Computed values

optB86b-vdW predicts that zinc telluride [P3m1] has a calculated E_gap of 1.1 eV. In experiments on ZnTe (cubic, F-43m), the band gap is 2.26 eV (300 K).